First-principles data

crystal & case & functional & d(Ge–Si) in the product (shorter of the two new bonds) [angstrom] & Ge–Si bond distance in the final state (FS) for the longer of the two new bonds [angstrom] \\
\hline
Si(001)-2×1 with H background coverage around the reaction site and one As atom just beneath that site & reaction Ge2H6(g) → GeH3* + GeH3* (dissociative adsorption) at the two atoms of one dimer (bare Si and bare Si), 2.36 nm² cell & r²SCAN+rVV10 & 2.37 & 2.38 \\
H/Si(111) surface, H-covered everywhere but the reaction site & reaction Ge2H6(g) → GeH3* + GeH3* (dissociative adsorption) at two neighbouring top atoms (bare Si and bare Si), 1.15 nm² cell & r²SCAN+rVV10 & 2.38 & 2.38 \\
Si(001)-2×1 with H background coverage around the reaction site and one Sn atom just beneath that site & reaction Ge2H6(g) → GeH3* + GeH3* (dissociative adsorption) at the two atoms of one dimer (bare Si and bare Si), 2.36 nm² cell & r²SCAN+rVV10 & 2.37 & 2.37 \\